- Y2AgCu4Ga3 (C222), Si substituting for Ga (4-fold site), 1 in 9: r2SCAN density of states N(E) averaged over approximately EF ± 0.4 eV 0.486 states/eV per atom